{"formula": "Ru2LaAsSi", "sg": "I4mm", "xc": "r2SCAN", "spectral reflectance at 589 nm [%]": 45.05, "index of refraction at 589 nm": 3.645, "k (589 nm)": 2.227, "index of refraction at 193 nm": 2.034, "k (193 nm)": 1.998}
{"formula": "In2CuAsS2", "sg": "I-4m2", "xc": "N12", "spectral reflectance at 589 nm [%]": 28.44, "index of refraction at 589 nm": 3.142, "k (589 nm)": 0.638, "index of refraction at 193 nm": 1.413, "k (193 nm)": 2.197}
{"formula": "inverse Heusler Fe2CoSi", "sg": "F-43m", "xc": "r2SCAN", "spectral reflectance at 589 nm [%]": 63.47, "index of refraction at 589 nm": 3.825, "k (589 nm)": 4.314, "index of refraction at 193 nm": 2.189, "k (193 nm)": 1.827}
{"formula": "Ag2Ba", "sg": "P6/mmm", "xc": "v2-sregTM", "spectral reflectance at 589 nm [%]": 61.88, "index of refraction at 589 nm": 1.563, "k (589 nm)": 3.136, "index of refraction at 193 nm": 0.985, "k (193 nm)": 1.343}
{"formula": "SnHf2", "sg": "I4/mcm", "xc": "PBEsol", "spectral reflectance at 589 nm [%]": 45.89, "index of refraction at 589 nm": 3.506, "index of refraction at 193 nm": 1.951, "k (193 nm)": 2.880}
{"formula": "RhMn3Ti4", "sg": "P4/mmm", "xc": "OFR2", "spectral reflectance at 589 nm [%]": 58.31, "index of refraction at 589 nm": 4.676, "k (589 nm)": 3.557, "index of refraction at 193 nm": 0.758, "k (193 nm)": 2.491}
{"formula": "Bi2InCu2Ag", "sg": "P-4m2", "xc": "r2SCAN", "spectral reflectance at 589 nm [%]": 72.35, "index of refraction at 589 nm": 2.037, "k (589 nm)": 4.499, "index of refraction at 193 nm": 0.821, "k (193 nm)": 1.880}
{"formula": "TaNbPd", "sg": "P4/mbm", "case": "1 + 1 superlattice", "xc": "SCAN", "spectral reflectance at 589 nm [%]": 61.61, "index of refraction at 589 nm": 3.275, "index of refraction at 193 nm": 1.424, "k (193 nm)": 2.256}
{"formula": "zirconium(IV) sulfide (ZrS2)", "sg": "Fm-3m", "measured": "ZrS2 (P-3m1): refractive index = 3.14 (in the basal plane)", "xc": "PBEsol", "spectral reflectance at 589 nm [%]": 36.71, "index of refraction at 589 nm": 3.636, "k (589 nm)": 1.220, "index of refraction at 193 nm": 0.996, "k (193 nm)": 2.087}
{"formula": "PtPdNi2Si2", "sg": "P4mm", "case": "1 + 1 superlattice", "xc": "LAK", "spectral reflectance at 589 nm [%]": 49.94, "index of refraction at 589 nm": 3.168, "k (589 nm)": 2.818, "index of refraction at 193 nm": 1.830, "k (193 nm)": 1.827}
{"formula": "NbTaK2O6", "sg": "R3m", "case": "1 + 1 superlattice", "measured": "KTa0.5Nb0.5O3 (alloy): refractive index = 2.275 (film, at 488 nm)", "xc": "HSE06", "remark": "doubtful: two programs disagree under PBEsol", "spectral reflectance at 589 nm [%]": 13.05, "index of refraction at 193 nm": 2.035, "k (193 nm)": 1.046}
{"formula": "ZrPdPtSiGe", "sg": "C222", "case": "1 + 1 superlattice", "xc": "r2SCAN", "spectral reflectance at 589 nm [%]": 50.60, "index of refraction at 589 nm": 2.958, "k (589 nm)": 2.878, "index of refraction at 193 nm": 1.784, "k (193 nm)": 2.084}
{"formula": "CdSr2Si", "sg": "Amm2", "xc": "r²SCAN-L", "spectral reflectance at 589 nm [%]": 38.91, "index of refraction at 589 nm": 2.511, "k (589 nm)": 2.028, "index of refraction at 193 nm": 0.951, "k (193 nm)": 1.455}
{"formula": "MnFeCo2Ge2", "sg": "Pmc21", "case": "1 + 1 superlattice", "xc": "PBEsol", "spectral reflectance at 589 nm [%]": 57.50, "index of refraction at 589 nm": 2.981, "index of refraction at 193 nm": 1.900, "k (193 nm)": 2.298}
{"formula": "WTa", "sg": "Pm-3m", "xc": "r2SCAN", "spectral reflectance at 589 nm [%]": 47.54, "index of refraction at 193 nm": 1.823}
{"formula": "AgAu2InBi2", "sg": "P-4m2", "xc": "r2SCAN", "spectral reflectance at 589 nm [%]": 70.78, "index of refraction at 589 nm": 1.813, "k (589 nm)": 4.111, "k (193 nm)": 1.807}